DFT (PBEsol) run on Cu₂ZnHfS₄ in #121 finished: B_0 = 85 GPa
MACE-MPA-0 (machine-learned potential) run on ordered Cd₀.₇₅Zn₀.₂₅S₀.₁₂₅Se₀.₈₇₅ in #156, +1.5% (0001) biaxial strain finished: elastic strain energy = 3.059 meV/atom, mean biaxial stress (tension positive) = 1.148 GPa